Computed values

Sc$_{3}$SbTe$_{2}$ (R$\bar{3}$m, No. 166), Vac$_{\mathrm{Sc}}^{0}$ center by r2SCAN+rVV10 => total magnetic moment difference (cell with one vacancy minus perfect cell) 0.00 Bohr magnetons
TaRu$_{3}$ (Pm$\bar{3}$m, No. 221), dilute W solute by r2SCAN => W solution enthalpy -0.37 eV, solution enthalpy ΔH$_{sol}$ of W at the solid solubility limit -0.06 eV, ΔV$_{rel}$(W) -1.7 Å3